rVV10 gives Ga substituting for Sn (next to 2 Au, 3 Cu and 6 U) in U2CuAuSn2 (P-6m2) (25% Ga) a density of states within about 0.4 eV of the Fermi level of 1.398 states/eV per atom, a spin polarisation near the Fermi level of 51.78 %, a net spin moment of the cell of 11.69 μB and a largest spin moment on one atom of 2.353 μB.

r²SCAN predicts that the (10-10) surface of SrLa2 (P-3m1) (6.6 Å film) has a mean distance to the nearest neighbour of 3.620 Å, a distance between the film's outermost nuclei of 5.274 Å and a shortest distance between two atoms of 3.478 Å.

HSE06 predicts that a neutral Zr monovacancy (site 1 of 3) in RuZr$_5$ (#123) (24-atom cell, Zr-rich growth conditions) (remark: doubtful: it includes the strain energy of another functional's geometry) has a formation energy of 2.43 eV.

LDA gives OsAlO4 (P21/c) a density of states within about 0.4 eV of the Fermi level of 0.565 states/eV per atom, a spin polarisation near the Fermi level of -10.40 % and a largest spin moment on one atom of 0.317 μB.

r²SCAN predicts that neutral interstitial B in Cu$_3$Ni$_3$Ti$_2$ (#155) (32-atom supercell, referenced to the pure elements) has a formation energy of 0.74 eV.

r2SCAN+D3(BJ) gives ReWSSe$_3$ (#31) a formation energy of -0.45 eV/atom.

r2SCAN+D4+SOC predicts that the (010) surface of HgZn2SSe2 (Cm) (6.0 Å film) (remark: doubtful: it includes the strain energy of another functional's geometry) has a surface energy of 0.47 J/m2.

r²SCAN predicts that Ta$_2$SrK$_2$O$_7$ (#139) has a lattice constant a of 3.985 Å and a lattice constant c of 21.80 Å. When it is measured, a = 3.977, c = 21.706 Å (Ruddlesden-Popper type).

PBEsol gives a neutral Cl monovacancy (4-fold site) in AgCs$_2$Cl$_7$ (#12) (supercell size: 30 atoms) a net spin moment of the cell of 0.997 μB and a largest spin moment on one atom of 0.107 μB.

SOGGA predicts that a S atom occupying an At lattice site (site 1 of 2) in LaFAt$_2$ (#160) (1/14 substitution) has a theoretical widest gap near the Fermi level of 2.102 eV and a theoretical gap between filled and empty levels of 0.000 eV.

r²SCAN predicts that Bi$_2$PtNi (#164) has a density of states within about 0.2 eV of the Fermi level of 0.534 states/eV per atom and a mean Fermi velocity of 7.564 10⁵ m/s.

MACE-MPA-0 (machine-learned potential) gives Ni$_2$Y$_3$Si$_2$ (#71) a volume of 20.0 Å³/atom.